Compound  Theory  Remark  ΔE_rxn (species adsorbed separately) [eV]
decomposition of surface-bound CF3C(O)CC(CF3)O to surface-bound CF2C(O)CC(CF3)O and fluorine adatom on Rh(100)  rev-vdW-DF2  not checked against measurements  0.01